formula	space group	functional	remark	result
Na4TbY3S8	R-3m	r2SCAN shifted to the HSE06 gap	4f levels left out	direct absorption onset at α = 1 μm⁻¹ 4.03 eV; computed energy difference ΔE (absorption onset minus band gap) 0.79 eV; direct absorption onset at α = 10 μm⁻¹ 4.09 eV; α at 589 nm (direct transitions only) 0.00 per μm; maximum theoretical PV efficiency for a 0.5-micrometer-thick absorber (direct absorption only) 0.1 %
Zr2CoRhAs2	Pm	r2SCAN + spin-orbit coupling	-	spin-splitting energy ΔE (VB) 0.00 meV; CB spin splitting 1 meV